First-principles data

Crystal & Case & Functional & Remark & Arrhenius parameter E_a for the rate constant from the adsorbed state at 250 °C [eV] & log10 of the rate constant from the adsorbed state in s⁻¹ at 250 °C & log10 k_r (reverse reaction, k_r in s⁻¹) at 250 °C & Decadic logarithm of the reaction probability per incident molecule at 250 °C \\
\hline
amorphous SiO2 with 4.1 OH per nm² & reaction O-H* + AlHMe2 → O-AlHMe* + CH4 (AlHMe2 = hydridodimethylaluminium), 1.45 nm² cell, gas at 10 Pa & transition-state theory on optB88-vdW//r²SCAN+rVV10 & r2SCAN+rVV10 missed its lab check on sticking probabilities; one patch of a glass that a learned potential made; the slab has a lower form & 0.27 & 9.8 & 0.8 & 0.0 \\
amorphous HfO2 with 6.7 OH per nm² & reaction O-H* + HfCp(OMe)3 → O-Hf(C5H5)(OMe)2* + MeOH (HfCp(OMe)3 = (cyclopentadienyl)trimethoxohafnium) at a full inhibitor layer of acetic acid (bound by AcOH + OH* → C2H3O2* + H2O; 6.7 per nm²), less one molecule per cell,, 1.19 nm² cell, gas at 10 Pa & transition-state theory on HSE06-D3(BJ)//r²SCAN+rVV10 & not checked against measurements; a spectator ligand has slipped on or left its metal; an unconfirmed saddle; one patch of a glass that a learned potential made; other bonds change too; with estimated vibrations & 0.83 & -0.9 & 9.0 & -12.3 \\
bare TiN(100) & reaction [C4H7O]* + Mo(CO)6 → [C4H7O]Mo(CO)5* + CO at a full inhibitor layer of butanal (bound by butanal → C4H7O* + ½ H2; 5.6 per nm²), less one molecule per cell,, 1.78 nm² cell, gas at 10 Pa & transition-state theory on rev-vdW-DF2//r²SCAN+rVV10 & not checked against measurements; an unconfirmed saddle; with estimated vibrations & 2.14 & -10.0 & 11.0 & -24.2 \\